Computed values

compound & system & theory & remark & result \\
\hline
a-InGaO (In:Ga = 1:2) & Ga atom (bonded to 4 O; to 5 O without the defect; 2.55 Å from the defect) at an O vacancy (charge 0; the missing O was bonded to 2 In and 2 Ga; nearest metals Ga at 1.5 Å, In at 1.8 Å, In at 2.2 Å, Ga at 2.5 Å and Ga at 3.7 Å) & r2SCAN meta-GGA & such values missed their lab check; a learned potential made the glass & gallium-71 quadrupolar coupling C_Q 23.5 MHz; asymmetry parameter η of the electric field gradient tensor 0.15 \\
amorphous Ga2O3 & Ga atom (bonded to 5 O; 3.89 Å from the defect) at interstitial H (charge -1; as H on metal; nearest metals Ga at 1.5 Å, Ga at 2.5 Å, Ga at 2.8 Å, Ga at 3.2 Å and Ga at 3.4 Å) & r2SCAN meta-GGA & such values missed their lab check; a learned potential made the glass; usually not the lowest form at this charge & gallium-71 quadrupolar coupling C_Q -22.2 MHz; asymmetry parameter η of the electric field gradient tensor 0.35 \\
non-crystalline In–Ga–Zn oxide with [In]:[Ga]:[Zn] = 1:4:1 & Ga atom (bonded to 4 O; 3.25 Å from the defect) at an O vacancy holding one H (charge +1; as H on metal; the missing O was bonded to 1 In and 3 Ga; nearest metals Ga at 1.9 Å, Ga at 2.1 Å, Ga at 2.5 Å, In at 2.5 Å and Ga at 3.2 Å) & HSE06 on r2SCAN geometries & such values missed their lab check; a learned potential made the glass & gallium-71 quadrupolar coupling C_Q 27.0 MHz \\
a-GaZnO (Ga:Zn = 5:1) & Ga atom (bonded to 5 O; 3.54 Å from the defect) at an O vacancy holding two H (charge 0; as two H on metals; the missing O was bonded to 3 Ga; nearest metals Ga at 1.8 Å, Ga at 2.1 Å, Ga at 2.2 Å, Ga at 3.1 Å and Zn at 3.4 Å) & LAK on r2SCAN geometries & such values missed their lab check; a learned potential made the glass & gallium-71 quadrupolar coupling C_Q 10.7 MHz \\
a-InGaO (In:Ga = 1:5) & Ga atom (bonded to 5 O; 3.82 Å from the defect) at an O vacancy holding two H (charge +2; as one H on metal and a hydroxyl; the missing O was bonded to 3 Ga; nearest metals Ga at 1.8 Å, Ga at 2.1 Å, Ga at 2.1 Å, Ga at 3.1 Å and Ga at 3.6 Å) & HSE06 on r2SCAN geometries & such values missed their lab check; a learned potential made the glass; the sign means little, as η is near 1 & gallium-71 quadrupolar coupling C_Q 12.8 MHz \\
amorphous Ga-Zn oxide (Ga:Zn = 2:1) & Ga atom (bonded to 4 O; 2.48 Å from the defect) at interstitial H (charge -1; as a hydroxyl; nearest metals Zn at 2.3 Å, Ga at 2.4 Å, Ga at 2.5 Å, Ga at 2.7 Å and Ga at 2.8 Å) & LAK on r2SCAN geometries & such values missed their lab check; a learned potential made the glass; metals trap two of the electrons; includes a lasting rearrangement of the glass & gallium-71 quadrupolar coupling C_Q -28.7 MHz \\